Within optB88-vdW//rev-vdW-DF2, adsorbed H2O + adsorbed Cl → adsorbed HCl + adsorbed OH on Al-terminated Al3Ta(110) (remark: the same calculation in rev-vdW-DF2 missed its lab check; a lower minimum lies just before the saddle) is found to have an activation energy E_a (reference: reactants adsorbed separately) of 0.45 eV.